O6PbTiZn2 (space group R3, #146)
functional: PBEsol
remark: without LO-TO splitting
top optical phonon: 662 cm-1